When an ordered monolayer of the thiol C11H24S (R-SH → RS* + ½ H2, R = undecyl) on adsorbate-free Ni(111) surface (5.5 molecules per nm², 2 per cell) is calculated with optB88-vdW on rev-vdW-DF2 geometries (remark: not checked against measurements; uncertain by about 0.2 μB), the change in the ferromagnetic slab's spin moment on coating is -0.3 μB per molecule.

We ran PBEsol on r2SCAN geometries on a Fe_Ti center in Ti5Si3 (space group P63/mcm, No. 193) (the lowest of the inequivalent sites) and found that its magnetic moment of Fe is 0.4 μB.

We ran rev-vdW-DF2 on NH2NH adsorbed on Ru(0001) with a precoverage of 2.9 PF3 nm⁻² (1.02 nm² cell) (remark: this method missed its lab check on clean surfaces) and found that its formation energy (against NH3(g) and H2(g)) is -0.13 eV and its change in adsorption energy from the clean surface (positive if weaker) is -0.17 eV.

We ran ωB97M-V//ωB97X-D3(BJ) on the gas-phase dissociation PtCl2(cod)⁺ → PtCl(cod)⁺ + Cl (cod: 1,5-cyclooctadiene) (remark: not checked against measurements) and found that its dissociation energy at 0 K is 1.54 eV.

We ran r2SCAN+rVV10 on monoclinic (P21/c) HfO2 with Y on 6.25% of the cation sites and compensating vacancies on 1.56% of the O sites (clamped to the polar phase's (001) plane at +1% biaxial strain, in its own lowest orientation, one quasi-random Hf30Y2O63 cell) (remark: not checked against measurements) and found that its energy relative to the polar Pca21 film is -31.9 meV per formula unit.

When the gas-phase protolysis Sc(Me-amd)Cp2 + N2H4 → Sc(NH2NH)Cp2 + HMe-amd (HMe-amd: N,N'-dimethylacetamidine, Me-amd: N,N'-dimethylacetamidinate) is calculated with ωB97X-D3(BJ), the reaction entropy at 298 K and 1 bar is 8.8 J/(mol K) and the zero-point contribution to the reaction enthalpy is 1.7 kJ/mol.

When Zn on Os's site in OsAl (space group Pm-3m) is calculated with r2SCAN meta-GGA, the Bader charge of Zn is -0.33 e, the magnetic moment of Zn is 0 μB, the relaxation volume is 1.7 Å³, the shortest Zn-Al distance is 2.68 Å and the shortest Zn-Os distance is 2.97 Å.

When Ta(OH)3I2 + H2O → Ta(OH)4I + HI (gas-phase protonolysis) is calculated with ωB97X-D3(BJ), the transition-state entropy at 298 K and 1 bar (relative to the separated reactants, singlet path, step 1 of 2) is -161.6 J/(mol K) and the zero-point contribution to the transition-state enthalpy (relative to the separated reactants, singlet path, step 1 of 2) is 4.8 kJ/mol.

When a Sr_Si center in diamond cubic Si (space group Fd-3m, No. 227) (charge +1, 1 unpaired electron, Sr relaxed off the site, no free-carrier scattering) is calculated with HSE06 (partly with r2SCAN force constants) + T-matrix and Boltzmann transport (remark: the same calculation in r2SCAN missed its lab check on dopants that give free carriers; leaves out scattering by the defect's spin or reorientation; rough, as it's largely extrapolated to long waves; rough, as its spin state depends on the k-points; rough, as an atom is too loosely held to be harmonic), the lattice thermal conductivity at 300 K (1e21 defects/cm³) is 14.7 W/(m K).

We ran HSE06 ΔSCF on a Si atom (bonded to 1 H at 1.51 Å and 3 N at 1.68 to 1.78 Å; 2.3 Å from the defect's centre; 2.1 Å into the amorphous Si3N4 from the interface at the metal face (0001) of Al0.25Ga0.75N) at interstitial H (charge +1; 1.8 Å into the amorphous Si3N4 from the interface at the metal face (0001) of Al0.25Ga0.75N) in a stack of Al0.25Ga0.75N capped with Si3N4 on its polar surfaces (remark: atoms' shifts narrowly missed their lab check; one small model of the interface; includes a wider rearrangement of the stack; a bond of the stack has broken; the frozen core made Si's shifts 12% too large in test molecules) and found that its core-level Si 2p binding-energy shift (relative to the same atom without the defect) is -1.40 eV.

When a Ga atom (neighbours O at 1.82, 1.90, 1.95 and 1.99 Å; nearest metal Ga at 2.90 Å; 2.13 Å from the defect) at an O vacancy holding one H (charge 0; as H on metal; the missing O was bonded to 3 Ga; nearest metals Ga at 1.8 Å, Ga at 2.1 Å, Ga at 2.1 Å, In at 3.2 Å and Ga at 3.4 Å) in a-InGaO (In:Ga = 1:5) is calculated with HSE06 on r2SCAN geometries (remark: not checked against measurements; a learned potential made the glass; it may ionize in a larger cell; this method's Ga and In couplings were 30 to 70% too small in two measured radicals; the isotropic part lacks core polarization; this form is never the stable one in HSE06), the isotropic ⁶⁹Ga hyperfine coupling is 482 MHz, the principal ⁶⁹Ga hyperfine value (smallest in size) is 461 MHz, the principal ⁶⁹Ga hyperfine value (middle in size) is 465 MHz and the principal ⁶⁹Ga hyperfine value (largest in size) is 521 MHz.

When the reaction of SiF3(N(CH3)(SiH3)) with HF in water to form SiH3(NHCH3) and SiF4 (undissociated molecules at 1 mol/L in pure water, no explicit solvent) is calculated with r2SCAN-D4/SMD//B3LYP-D4 (remark: checked against only a few measurements; the continuum hydrates HF too weakly), the Gibbs energy of reaction at 25 °C is -53.7 kJ/mol.

We ran r2SCAN on r2SCAN+rVV10 geometries on Sc in place of Ga at the 180° domain wall on (11-20) in wurtzite GaN (the armchair inversion boundary, charge 0, one defect per 114 Å² of wall, wall moving held flat) (remark: not checked against measurements) and found that its barrier for the wall to step through the defect (easier direction) is 2.070 eV, its barrier for the wall to step through the defect (harder direction) is 2.070 eV, its highest overall climb for the wall to pass the defect (easier direction) is 2.374 eV, its highest overall climb for the wall to pass the defect (harder direction) is 2.387 eV and its barrier for the same area of wall without the defect is 2.256 eV.

When an O atom (neighbours Ga at 1.81 Å (which has 4 O), Zn at 2.06 Å (5 O), In at 2.23 Å (6 O), In at 2.31 Å (6 O); 2.72 Å from the defect) at an O vacancy (charge +2; the missing O was bonded to 1 In, 2 Ga and 1 Zn; nearest metals Zn at 2.4 Å, Ga at 2.5 Å, In at 2.8 Å, Ga at 2.9 Å and Ga at 3.5 Å) in In-Ga-Zn oxide (amorphous, 3:2:1 metal atomic ratio) is calculated with HSE06 ΔSCF on r2SCAN geometries (remark: not checked against measurements; a learned potential made the glass; without the cell's charged background, about 0.2 eV higher per unit of positive charge), the core-level O 1s binding-energy shift (relative to its element's mean in the defect-free film) is 0.68 eV.

We ran r2SCAN meta-GGA on the 15 O atoms (those within 4 Å of the defect) at an O vacancy with one H 2.4 Å away (charge -1; as H on metal; the missing O was bonded to 4 Zn; the metals nearest to the vacant site are Zn at 1.6 Å, Zn at 1.6 Å, Zn at 1.8 Å, Zn at 2.3 Å and Zn at 3.2 Å) in a-GaZnO (Ga:Zn = 1:5) (remark: not checked against measurements; a learned potential made the glass; the structure isn't a minimum in HSE06; it may ionize in a larger cell; metals trap two of the electrons, and in HSE06 such forms are almost never as stable as charge +1; without the cell's charged background, about 0.2 eV higher per unit of positive charge) and found that its mean initial-state O 1s binding-energy shift (relative to the same atoms without the defect) is -0.10 eV.

When migration of the Be_B–v_B pair in BN (space group F-43m, No. 216) (path: the lowest for long-range travel, charge -4) is calculated with HSE06 hybrid DFT (remark: the pair may not be bound; not checked against measurements), the migration barrier is 3.55 eV, the migration volume (positive if pressure raises the barrier) is 0.8 Å³, the slope of the migration barrier with tensile biaxial strain in the (001) plane (minimum over orientations) is -145 meV/%, the slope of the migration barrier with tensile biaxial strain in the (001) plane (maximum over orientations) is 134 meV/%, the slope of the migration barrier with tensile strain under uniaxial stress along [110] (minimum over orientations) is -98 meV/% and the slope of the migration barrier with tensile strain under uniaxial stress along [110] (maximum over orientations) is 77 meV/%.

When an O atom (bonded to 1 Ga at 1.85 Å, 1 Zn at 1.96 Å and 1 In at 2.15 Å; 2.6 Å from the defect's centre; 5.2 Å into the amorphous InGaZnO4 from the interface) at an O vacancy (charge 0; 6.3 Å into the amorphous InGaZnO4 from the interface) in a stack of amorphous HfO2 on amorphous InGaZnO4 is calculated with PBEsol ΔSCF on HSE06 geometries (remark: atoms' shifts narrowly missed their lab check; one small model of the interface; includes a wider rearrangement of the stack), the core-level O 1s binding-energy shift (relative to the same atom without the defect) is -0.16 eV, the initial-state part of the O 1s shift (relative to the same atom without the defect) is -0.01 eV and the final-state (screening) part of the O 1s shift (relative to the same atom without the defect) is -0.15 eV.

We ran r2SCAN meta-GGA on an O atom (bonded to 2 In and 1 Ga; to 3 In and 1 Ga without the defect; 2.31 Å from the defect) at an O vacancy (charge +2; the missing O was bonded to 2 In and 1 Ga; nearest metals Ga at 2.1 Å, In at 2.2 Å, In at 2.3 Å, In at 3.2 Å and Zn at 3.3 Å) in In-Ga-Zn oxide (amorphous, 3:1:1 metal atomic ratio) (remark: such values missed their lab check; a learned potential made the glass; includes a lasting rearrangement of the glass) and found that its quadrupole coupling C_Q of ¹⁷O is 4.80 MHz and its field-gradient asymmetry η is 0.34.

When an ordered monolayer of the carboxylic acid C7HF5O2 (R-COOH → RCOO* + H*, R = pentafluorophenyl, H* on a surface anion) on clean rutile SnO2(110) (2.33 molecules per nm², 1 per cell) is calculated with BEEF-vdW on rev-vdW-DF2 geometries (remark: not checked against measurements; sensitive to the slab's thickness), the reaction energy per molecule (from the uncoated surface and the gas, negative if favourable) is -2.48 eV.

When GaN with dual cation substitution by Zn (16.7%) and Ti (16.7%) in the layered-hexagonal (h-BN-type) phase, layers held planar (clamped to the wurtzite phase's (0001) plane at +2% biaxial strain, one quasi-random Ga32Zn8Ti8N48 cell) is calculated with HSE06 on r2SCAN+rVV10 geometries (remark: this method missed its lab check), the theoretical band gap (counting any defect levels) is 2.16 eV.

We ran r2SCAN-D4/SMD//B3LYP-D4 on the aqueous cleavage of the Si-O bond of SiF-O at a bridgehead of the cage Si(OSiH2O)3SiH (a cluster model of SiO2) by H3PO4 (3 further explicit waters, etchant at 1 mol/L, associative path) (remark: this method missed its lab check; the change with temperature is unreliable) and found that its log10 of the Eyring rate per bond in s⁻¹ (80 °C, 1 mol/L of etchant) is 2.5 and its log10 of the Eyring rate per bond in s⁻¹ (160 °C, 1 mol/L of etchant) is 2.4.

When the reaction Si(CH3)(N(CH3)2)* → N(CH3)2* + SiCH3* on W(110) is calculated with r2SCAN+rVV10//rev-vdW-DF2 (remark: not checked against measurements), the reaction energy (each species adsorbed separately) is -0.64 eV.

We ran RPBE on rescaled r2SCAN geometries on the V_C–O complex in Ti3SiC2 (space group P63/mmc, No. 194) (O next to 6 Ti) (remark: not checked against measurements; the lowest interstitial has a host atom off its site, which may take a high barrier to reach) and found that its binding energy of interstitial O to the vacancy (positive if they attract, without zero-point energy) is 3.07 eV and its binding energy of interstitial O to the vacancy (positive if they attract, with zero-point energy from r2SCAN) is 3.07 eV.

When the reaction Ga(C2H5)3(g) → Ga(C2H5)2* + C2H5* (dissociative adsorption) at the two atoms of one dimer (bare Ge and bare Ge) on H/Ge(001)-(2×1), H-covered everywhere but the reaction site (2.56 nm² cell) is calculated with r2SCAN+rVV10, the Ga-Ge distance at the transition state (a bond that the reaction forms) is 2.93 Å, the C-Ge distance at the transition state (a bond that the reaction forms) is 3.22 Å, the Ga-C distance at the transition state (a bond that the reaction breaks) is 2.06 Å and the lower bound on the transition state's imaginary frequency is 92 cm-1.

When an added fluorine atom in amorphous Ta50C25N25 (in one cell, at the highest saddle of the easiest endless path, with nearby atoms Ta 2.10, Ta 2.19, Ta 2.24, C 2.36, Ta 2.40, Ta 2.57 Å away, without zero-point energy) is calculated with r2SCAN meta-GGA (remark: not checked against measurements; the glass itself settled at a site, which makes this unsure; a most stable site has a host atom moved to another place, and a lower one may have been missed; for H in metallic glasses such barriers are mostly above the measured ones; a learned potential made the glass), the activation energy of diffusion is 2.60 eV.

We ran optB86b-vdW on r2SCAN geometries on vacancy-assisted Bi migration in AlRu (space group Pm-3m, No. 221) (on Ru's site, paired with a vacancy of Ru, rich limits set by the pure elements or spontaneous vacancies, ignoring other compounds) (remark: the same calculation in r2SCAN missed its lab check; may not be converged with the cell's size; an upper bound; diffusion in real samples may be far faster) and found that its activation energy of diffusion with equilibrium vacancies (Ru-rich) is 3.79 eV and its activation energy of diffusion with equilibrium vacancies (Al-rich) is 2.53 eV.

We ran r2SCAN meta-GGA on a Fe_Hf center in HfSiO4 (space group I41/amd, No. 141) (net spin 5 μB at charge -1 and 4 μB at charge -2) (remark: this method missed its lab check) and found that its transition level above valence band (-1/-2) is 3.61 eV and its transition level below conduction band (-1/-2) is 2.38 eV.

When PdSi (space group Pnma, No. 62) (MnP-type structure, axes b < a < c, in shear on (001) along [010], other stresses relaxed) is calculated with r2SCAN meta-GGA, the distance between the Pd-Pd neighbours that the load stretches most (at 0% shear strain) is 2.911 Å, the distance between the Pd-Pd neighbours that the load stretches most (at 1.4% shear strain) is 2.926 Å, the distance between the Pd-Pd neighbours that the load stretches most (at 3.5% shear strain) is 2.951 Å, the distance between the Pd-Pd neighbours that the load stretches most (at 7% shear strain) is 3.005 Å and the distance between the Pd-Pd neighbours that the load stretches most (at 10.5% shear strain) is 3.109 Å.

We ran r2SCAN molecular dynamics on a recoiling Al atom in AlF3 (α-AlF3 structure, bonded to 6 F, 176-atom cell at 0 K, kicked about 3° off [10-10], 40° from pointing at a bonded neighbour, on a line that passes 1.1 Å from the F atom 1.4 Å ahead) (remark: not checked against measurements; a lower window of damage may have been missed; from the kinematics of one head-on collision with a free atom) and found that its minimum Xe ion energy to give the threshold recoil (for any lasting damage) is 137 eV and its minimum electron energy to give the threshold recoil (for any lasting damage) is 600 keV.

When the band of the antisymmetric Hf-O stretch of O bonded to three Hf (mixed with the skeletal bend at Hf bonded to six O; skeletal bend at Hf bonded to seven O; the higher in wavenumber of 2 such; one mode per cell) at the reacting site before the step O-H* + O-HfCl3* → (O)2HfCl2* + HCl (earlier: HfCl4 binds at O-H and loses Cl as HCl; one surface proton had also moved) on hydroxylated (001) surface of monoclinic HfO2 with 7.6 bridging OH groups per nm² (1.1 nm² cell) is calculated with r2SCAN+rVV10, the mean length of the stretching bonds is 2.096 Å, the Cartesian force constant between the bond's two atoms (along the bond) is 5.5 eV/Å² and the share of the named motion in the band is 27 %.

We ran PBEsol on r2SCAN+rVV10 geometries on a free-standing wurtzite (P6_3mc) AlN(0001) slab with 7 cation layers (2×2 cell, with 3 × (OH⁻ added on the positive face and H⁺ added on the negative face), doped with 1 In for Al per 33 Å² cell, dopants in the outermost cation layer at the polarization's negative face) (remark: not checked against measurements; sensitive to the arrangement of H) and found that its change on doping in the vacuum-level step (polarization's positive face minus polarization's negative face) is 0.01 eV.

We ran transition-state theory on HSE06//r2SCAN+rVV10 with r2SCAN+rVV10's prefactor on a single magnesium adatom on a bare InP(110) surface (remark: the same calculation in r2SCAN+rVV10 missed its lab check on barriers; the adatom is metastable, as it's lower once it enters or rearranges the surface) and found that its rate per path of hopping in the second easiest direction (25 °C) is 1.7e-08 s⁻¹, its rate per path of hopping in the second easiest direction (100 °C) is 0.00024 s⁻¹, its rate per path of hopping in the second easiest direction (250 °C) is 12 s⁻¹ and its rate per path of hopping in the second easiest direction (400 °C) is 5100 s⁻¹.